crystal  symmetry  case  method  remark  result  experiment
PtMgO3  #161  temperature: 300  hybrid DFT (HSE06)  -  lattice contribution to the thermal conductivity at 300 K, maximum over all directions (Boltzmann transport, HSE06) 48.46 W m-1 K-1; directionally averaged lattice thermal conductivity κ_L of the isotopically pure crystal at 300 K from the HSE06 phonon BTE 42.14 W m-1 K-1; four-phonon scattering fraction for heat-carrying phonons at 300 K (BTE, HSE06) 2.7 %; phonon mean free path at 50% cumulative lattice thermal conductivity at 300 K (BTE, HSE06) 138.1 nm; a-axis lattice thermal conductivity at 300 K (BTE, HSE06) 38.05 W m-1 K-1; lattice contribution to the thermal conductivity along b at 300 K (Boltzmann transport, HSE06 hybrid functional) 38.05 W m-1 K-1  -
Al4InN5  #9  -  hybrid DFT (HSE06)  -  lattice contribution to the thermal conductivity at 300 K, maximum over all directions (Boltzmann transport, HSE06) 73.95 W m-1 K-1  -
CdGeAsP  I212121  temperature: 300  hybrid DFT (HSE06)  -  lattice contribution to the thermal conductivity at 300 K, maximum over all directions (Boltzmann transport, HSE06) 9.71 W m-1 K-1; directionally averaged lattice thermal conductivity κ_L of the isotopically pure crystal at 300 K from the HSE06 phonon BTE 9.49 W m-1 K-1; four-phonon scattering fraction for heat-carrying phonons at 300 K (BTE, HSE06) 10.7 %; phonon mean free path at 50% cumulative lattice thermal conductivity at 300 K (BTE, HSE06) 289.9 nm; a-axis lattice thermal conductivity at 300 K (BTE, HSE06) 9.43 W m-1 K-1; lattice contribution to the thermal conductivity along b at 300 K (Boltzmann transport, HSE06 hybrid functional) 9.71 W m-1 K-1  -
CuNaO2  #12  temperature: 300  hybrid DFT (HSE06)  -  lattice contribution to the thermal conductivity at 300 K, maximum over all directions (Boltzmann transport, HSE06) 38.82 W m-1 K-1; directionally averaged lattice thermal conductivity κ_L of the isotopically pure crystal at 300 K from the HSE06 phonon BTE 17.10 W m-1 K-1; four-phonon scattering fraction for heat-carrying phonons at 300 K (BTE, HSE06) 17.0 %; phonon mean free path at 50% cumulative lattice thermal conductivity at 300 K (BTE, HSE06) 20.4 nm; a-axis lattice thermal conductivity at 300 K (BTE, HSE06) 4.50 W m-1 K-1; lattice contribution to the thermal conductivity along b at 300 K (Boltzmann transport, HSE06 hybrid functional) 38.82 W m-1 K-1  -
half-Heusler SnPtTh  -  temperature: 300  hybrid DFT (HSE06)  -  lattice contribution to the thermal conductivity at 300 K, maximum over all directions (Boltzmann transport, HSE06) 5.78 W m-1 K-1; directionally averaged lattice thermal conductivity κ_L of the isotopically pure crystal at 300 K from the HSE06 phonon BTE 5.90 W m-1 K-1; four-phonon scattering fraction for heat-carrying phonons at 300 K (BTE, HSE06) 9.0 %; phonon mean free path at 50% cumulative lattice thermal conductivity at 300 K (BTE, HSE06) 23.2 nm; a-axis lattice thermal conductivity at 300 K (BTE, HSE06) 5.78 W m-1 K-1; lattice contribution to the thermal conductivity along b at 300 K (Boltzmann transport, HSE06 hybrid functional) 5.78 W m-1 K-1  -
SnTi2Al2Si2O13  #149  temperature: 300  hybrid DFT (HSE06)  -  lattice contribution to the thermal conductivity at 300 K, maximum over all directions (Boltzmann transport, HSE06) 15.72 W m-1 K-1; directionally averaged lattice thermal conductivity κ_L of the isotopically pure crystal at 300 K from the HSE06 phonon BTE 14.23 W m-1 K-1; four-phonon scattering fraction for heat-carrying phonons at 300 K (BTE, HSE06) 3.0 %; phonon mean free path at 50% cumulative lattice thermal conductivity at 300 K (BTE, HSE06) 123.8 nm; a-axis lattice thermal conductivity at 300 K (BTE, HSE06) 15.72 W m-1 K-1; lattice contribution to the thermal conductivity along b at 300 K (Boltzmann transport, HSE06 hybrid functional) 15.72 W m-1 K-1  -
ZrSiO4  I41/amd  temperature: 300  hybrid DFT (HSE06)  -  lattice contribution to the thermal conductivity at 300 K, maximum over all directions (Boltzmann transport, HSE06) 23.73 W m-1 K-1; directionally averaged lattice thermal conductivity κ_L of the isotopically pure crystal at 300 K from the HSE06 phonon BTE 21.25 W m-1 K-1; four-phonon scattering fraction for heat-carrying phonons at 300 K (BTE, HSE06) 3.7 %; phonon mean free path at 50% cumulative lattice thermal conductivity at 300 K (BTE, HSE06) 50.5 nm; a-axis lattice thermal conductivity at 300 K (BTE, HSE06) 19.41 W m-1 K-1; lattice contribution to the thermal conductivity along b at 300 K (Boltzmann transport, HSE06 hybrid functional) 19.41 W m-1 K-1  thermal conductivity = 0.0401 W/(cm K) (zircon, single crystal, in the basal plane, 318.7 K, natural crystal with some impurity)
NbAlSr2O6  #225  temperature: 300  hybrid DFT (HSE06)  -  lattice contribution to the thermal conductivity at 300 K, maximum over all directions (Boltzmann transport, HSE06) 9.38 W m-1 K-1; directionally averaged lattice thermal conductivity κ_L of the isotopically pure crystal at 300 K from the HSE06 phonon BTE 9.40 W m-1 K-1; four-phonon scattering fraction for heat-carrying phonons at 300 K (BTE, HSE06) 15.6 %; phonon mean free path at 50% cumulative lattice thermal conductivity at 300 K (BTE, HSE06) 7.4 nm; a-axis lattice thermal conductivity at 300 K (BTE, HSE06) 9.38 W m-1 K-1; lattice contribution to the thermal conductivity along b at 300 K (Boltzmann transport, HSE06 hybrid functional) 9.38 W m-1 K-1  -
TiGe2O6  #65  temperature: 300, grain: 20  hybrid DFT (HSE06)  -  lattice contribution to the thermal conductivity at 300 K, maximum over all directions (Boltzmann transport, HSE06) 30.92 W m-1 K-1; directionally averaged lattice thermal conductivity κ_L of the isotopically pure crystal at 300 K from the HSE06 phonon BTE 21.25 W m-1 K-1; four-phonon scattering fraction for heat-carrying phonons at 300 K (BTE, HSE06) 5.1 %; phonon mean free path at 50% cumulative lattice thermal conductivity at 300 K (BTE, HSE06) 40.0 nm; a-axis lattice thermal conductivity at 300 K (BTE, HSE06) 16.55 W m-1 K-1; lattice contribution to the thermal conductivity along b at 300 K (Boltzmann transport, HSE06 hybrid functional) 14.89 W m-1 K-1  -
SnHfO4  #47  -  hybrid DFT (HSE06)  -  lattice contribution to the thermal conductivity at 300 K, maximum over all directions (Boltzmann transport, HSE06) 39.11 W m-1 K-1  -
Ga2HgGeP4  #31  temperature: 300, grain: 50  hybrid DFT (HSE06)  -  lattice contribution to the thermal conductivity at 300 K, maximum over all directions (Boltzmann transport, HSE06) 14.49 W m-1 K-1; directionally averaged lattice thermal conductivity κ_L of the isotopically pure crystal at 300 K from the HSE06 phonon BTE 13.65 W m-1 K-1; four-phonon scattering fraction for heat-carrying phonons at 300 K (BTE, HSE06) 10.2 %; phonon mean free path at 50% cumulative lattice thermal conductivity at 300 K (BTE, HSE06) 365.1 nm; a-axis lattice thermal conductivity at 300 K (BTE, HSE06) 14.49 W m-1 K-1; lattice contribution to the thermal conductivity along b at 300 K (Boltzmann transport, HSE06 hybrid functional) 11.33 W m-1 K-1  -
LiInSi2N4  I-4  temperature: 300  hybrid DFT (HSE06)  -  lattice contribution to the thermal conductivity at 300 K, maximum over all directions (Boltzmann transport, HSE06) 32.97 W m-1 K-1; directionally averaged lattice thermal conductivity κ_L of the isotopically pure crystal at 300 K from the HSE06 phonon BTE 33.44 W m-1 K-1; four-phonon scattering fraction for heat-carrying phonons at 300 K (BTE, HSE06) 2.0 %; phonon mean free path at 50% cumulative lattice thermal conductivity at 300 K (BTE, HSE06) 210.7 nm; a-axis lattice thermal conductivity at 300 K (BTE, HSE06) 32.97 W m-1 K-1; lattice contribution to the thermal conductivity along b at 300 K (Boltzmann transport, HSE06 hybrid functional) 32.97 W m-1 K-1  -
Be3ZnSe4  #215  temperature: 300  hybrid DFT (HSE06)  -  lattice contribution to the thermal conductivity at 300 K, maximum over all directions (Boltzmann transport, HSE06) 28.64 W m-1 K-1; directionally averaged lattice thermal conductivity κ_L of the isotopically pure crystal at 300 K from the HSE06 phonon BTE 33.12 W m-1 K-1; four-phonon scattering fraction for heat-carrying phonons at 300 K (BTE, HSE06) 6.1 %; phonon mean free path at 50% cumulative lattice thermal conductivity at 300 K (BTE, HSE06) 165.1 nm; a-axis lattice thermal conductivity at 300 K (BTE, HSE06) 28.64 W m-1 K-1; lattice contribution to the thermal conductivity along b at 300 K (Boltzmann transport, HSE06 hybrid functional) 28.64 W m-1 K-1  -
Pt2SiS6  #162  temperature: 300  HSE06+D3  -  lattice contribution to the thermal conductivity at 300 K, maximum over all directions (Boltzmann transport, HSE06) 69.39 W m-1 K-1; directionally averaged lattice thermal conductivity κ_L of the isotopically pure crystal at 300 K from the HSE06 phonon BTE 49.46 W m-1 K-1; four-phonon scattering fraction for heat-carrying phonons at 300 K (BTE, HSE06) 3.0 %; phonon mean free path at 50% cumulative lattice thermal conductivity at 300 K (BTE, HSE06) 160.8 nm; a-axis lattice thermal conductivity at 300 K (BTE, HSE06) 69.39 W m-1 K-1; lattice contribution to the thermal conductivity along b at 300 K (Boltzmann transport, HSE06 hybrid functional) 69.39 W m-1 K-1  -
Be2GeS4  #121  temperature: 300, grain: 20  hybrid DFT (HSE06)  -  lattice contribution to the thermal conductivity at 300 K, maximum over all directions (Boltzmann transport, HSE06) 33.49 W m-1 K-1; directionally averaged lattice thermal conductivity κ_L of the isotopically pure crystal at 300 K from the HSE06 phonon BTE 28.47 W m-1 K-1; four-phonon scattering fraction for heat-carrying phonons at 300 K (BTE, HSE06) 3.0 %; phonon mean free path at 50% cumulative lattice thermal conductivity at 300 K (BTE, HSE06) 144.8 nm; a-axis lattice thermal conductivity at 300 K (BTE, HSE06) 22.89 W m-1 K-1; lattice contribution to the thermal conductivity along b at 300 K (Boltzmann transport, HSE06 hybrid functional) 22.89 W m-1 K-1  -
NaNbO2  P63/mmc  temperature: 300  hybrid DFT (HSE06)  -  lattice contribution to the thermal conductivity at 300 K, maximum over all directions (Boltzmann transport, HSE06) 43.49 W m-1 K-1; directionally averaged lattice thermal conductivity κ_L of the isotopically pure crystal at 300 K from the HSE06 phonon BTE 31.82 W m-1 K-1; four-phonon scattering fraction for heat-carrying phonons at 300 K (BTE, HSE06) 7.5 %; phonon mean free path at 50% cumulative lattice thermal conductivity at 300 K (BTE, HSE06) 43.6 nm; a-axis lattice thermal conductivity at 300 K (BTE, HSE06) 43.49 W m-1 K-1; lattice contribution to the thermal conductivity along b at 300 K (Boltzmann transport, HSE06 hybrid functional) 43.49 W m-1 K-1  -
Li2O  #225  temperature: 300, grain: 20  hybrid DFT (HSE06)  -  lattice contribution to the thermal conductivity at 300 K, maximum over all directions (Boltzmann transport, HSE06) 20.81 W m-1 K-1; directionally averaged lattice thermal conductivity κ_L of the isotopically pure crystal at 300 K from the HSE06 phonon BTE 21.48 W m-1 K-1; four-phonon scattering fraction for heat-carrying phonons at 300 K (BTE, HSE06) 11.1 %; phonon mean free path at 50% cumulative lattice thermal conductivity at 300 K (BTE, HSE06) 10.4 nm; a-axis lattice thermal conductivity at 300 K (BTE, HSE06) 20.81 W m-1 K-1; lattice contribution to the thermal conductivity along b at 300 K (Boltzmann transport, HSE06 hybrid functional) 20.81 W m-1 K-1  -
SnMgRb2Te4  #121  temperature: 300  hybrid DFT (HSE06)  -  lattice contribution to the thermal conductivity at 300 K, maximum over all directions (Boltzmann transport, HSE06) 1.36 W m-1 K-1; directionally averaged lattice thermal conductivity κ_L of the isotopically pure crystal at 300 K from the HSE06 phonon BTE 0.77 W m-1 K-1; four-phonon scattering fraction for heat-carrying phonons at 300 K (BTE, HSE06) 15.9 %; phonon mean free path at 50% cumulative lattice thermal conductivity at 300 K (BTE, HSE06) 8.9 nm; a-axis lattice thermal conductivity at 300 K (BTE, HSE06) 0.46 W m-1 K-1; lattice contribution to the thermal conductivity along b at 300 K (Boltzmann transport, HSE06 hybrid functional) 0.46 W m-1 K-1  -
CaAs2O6  #162  temperature: 300  hybrid DFT (HSE06)  -  lattice contribution to the thermal conductivity at 300 K, maximum over all directions (Boltzmann transport, HSE06) 23.19 W m-1 K-1; directionally averaged lattice thermal conductivity κ_L of the isotopically pure crystal at 300 K from the HSE06 phonon BTE 18.15 W m-1 K-1; four-phonon scattering fraction for heat-carrying phonons at 300 K (BTE, HSE06) 3.7 %; phonon mean free path at 50% cumulative lattice thermal conductivity at 300 K (BTE, HSE06) 39.1 nm; a-axis lattice thermal conductivity at 300 K (BTE, HSE06) 23.19 W m-1 K-1; lattice contribution to the thermal conductivity along b at 300 K (Boltzmann transport, HSE06 hybrid functional) 23.19 W m-1 K-1  -
BeCaO2  #152  temperature: 300  hybrid DFT (HSE06)  -  lattice contribution to the thermal conductivity at 300 K, maximum over all directions (Boltzmann transport, HSE06) 10.15 W m-1 K-1; directionally averaged lattice thermal conductivity κ_L of the isotopically pure crystal at 300 K from the HSE06 phonon BTE 9.14 W m-1 K-1; four-phonon scattering fraction for heat-carrying phonons at 300 K (BTE, HSE06) 4.2 %; phonon mean free path at 50% cumulative lattice thermal conductivity at 300 K (BTE, HSE06) 45.0 nm; a-axis lattice thermal conductivity at 300 K (BTE, HSE06) 8.53 W m-1 K-1; lattice contribution to the thermal conductivity along b at 300 K (Boltzmann transport, HSE06 hybrid functional) 8.53 W m-1 K-1  -
Be2MgN2  #164  temperature: 300, grain: 20  hybrid DFT (HSE06)  -  lattice contribution to the thermal conductivity at 300 K, maximum over all directions (Boltzmann transport, HSE06) 50.11 W m-1 K-1; directionally averaged lattice thermal conductivity κ_L of the isotopically pure crystal at 300 K from the HSE06 phonon BTE 45.52 W m-1 K-1; four-phonon scattering fraction for heat-carrying phonons at 300 K (BTE, HSE06) 3.7 %; phonon mean free path at 50% cumulative lattice thermal conductivity at 300 K (BTE, HSE06) 40.0 nm; a-axis lattice thermal conductivity at 300 K (BTE, HSE06) 50.11 W m-1 K-1; lattice contribution to the thermal conductivity along b at 300 K (Boltzmann transport, HSE06 hybrid functional) 50.11 W m-1 K-1  -
NiBr2O6  #14  temperature: 300  hybrid DFT (HSE06)  without scattering by spins  lattice contribution to the thermal conductivity at 300 K, maximum over all directions (Boltzmann transport, HSE06) 3.03 W m-1 K-1; directionally averaged lattice thermal conductivity κ_L of the isotopically pure crystal at 300 K from the HSE06 phonon BTE 2.28 W m-1 K-1; a-axis lattice thermal conductivity at 300 K (BTE, HSE06) 3.00 W m-1 K-1; lattice contribution to the thermal conductivity along b at 300 K (Boltzmann transport, HSE06 hybrid functional) 1.67 W m-1 K-1; κ_L along c at 300 K (HSE06, phonon BTE) 2.17 W m-1 K-1  -
Cu3FeTa3O12  R-3  temperature: 300  hybrid DFT (HSE06)  without scattering by spins  lattice contribution to the thermal conductivity at 300 K, maximum over all directions (Boltzmann transport, HSE06) 9.58 W m-1 K-1; directionally averaged lattice thermal conductivity κ_L of the isotopically pure crystal at 300 K from the HSE06 phonon BTE 8.69 W m-1 K-1; a-axis lattice thermal conductivity at 300 K (BTE, HSE06) 8.18 W m-1 K-1; lattice contribution to the thermal conductivity along b at 300 K (Boltzmann transport, HSE06 hybrid functional) 8.18 W m-1 K-1; κ_L along c at 300 K (HSE06, phonon BTE) 9.58 W m-1 K-1  -
CuMgVO4(OH)  P212121  temperature: 300  hybrid DFT (HSE06)  without scattering by spins  lattice contribution to the thermal conductivity at 300 K, maximum over all directions (Boltzmann transport, HSE06) 2.79 W m-1 K-1; directionally averaged lattice thermal conductivity κ_L of the isotopically pure crystal at 300 K from the HSE06 phonon BTE 2.31 W m-1 K-1; a-axis lattice thermal conductivity at 300 K (BTE, HSE06) 1.74 W m-1 K-1; lattice contribution to the thermal conductivity along b at 300 K (Boltzmann transport, HSE06 hybrid functional) 2.31 W m-1 K-1; κ_L along c at 300 K (HSE06, phonon BTE) 2.79 W m-1 K-1  -